At the GGA-PBEsol level, ordered W0.5Mo0.5Co [#65] shows a formation energy of 0.00 eV per atom.
According to r²SCAN, SrCaCd2 [Fm-3m] has a phonon-limited resistivity at 300 K of 16.9 μΩ cm.
According to GGA-PBEsol, LaNaOSe [P4/nmm] has a volume of 20.7 Å³ per atom.
According to r²SCAN, BiNiHf [#216] ((110)-plane biaxial strain: +3%, cell clamped out of plane) has a lowest optical phonon at the zone centre (negative if imaginary) of 113.3 cm⁻¹.
At the HSE level, MgZn3Se4 [Pmm2] shows a calculated band gap of 2.66 eV.
According to PET-OMat-S (machine-learned potential), PbGe2Te3 [#8] has a formation energy of -0.19 eV per atom.
At the PET-OMat-S (machine-learned potential) level, In2AlGaAs2PSb [#6] shows a formation energy of -0.23 eV per atom.
At the B1WC level, Mg3STe2 [#44] shows a calculated band gap of 2.85 eV.
At the r²SCAN+SOC level, RuW2AlN4 [P3m1] shows a density of states within about 0.2 eV of the Fermi level of 0.534 states/eV per atom.
According to r²SCAN, ordered Hf0.5Zr1.5Pt [#99] has a lattice constant a of 3.350 Å, a lattice constant c of 10.57 Å, a density of 11.79 g/cm³ and a mean distance to the nearest neighbour of 2.881 Å.
According to GGA-PBEsol, V2MgS4 [#12] (cell parameters taken from MgV2Se4) has a lowest optical phonon at the zone centre (negative if imaginary) of 121.9 cm⁻¹.
According to r²SCAN, InSbS3 [Pnma] has a mean electronic relative permittivity of 7.819 and a long-wavelength refractive index (mean over directions) of 2.796.